| Crystal | Symmetry | Functional | Average interband contribution to Im(ε) in the 800–2500 nm range |
|---|---|---|---|
| Y2HfRh2 | P4/mbm, tetragonal | r2SCAN meta-GGA | 43 |
| La3Ir4Zn4 | Immm, orthorhombic | r2SCAN meta-GGA | 42 |
| ScNbSnC | P-6m2 | r2SCAN meta-GGA | 33 |
| Ti3VIn2 | P-3m1, trigonal | r2SCAN meta-GGA | 29 |
| Ag4AuZn | Amm2, orthorhombic | r2SCAN meta-GGA | 37 |
| Pd5Sn | C2/m | r2SCAN meta-GGA | 46 |
| MnRu2Ir5 | I4/mmm | r2SCAN meta-GGA | 103 |
| Ta4NiAs | I422, tetragonal | r2SCAN meta-GGA | 39 |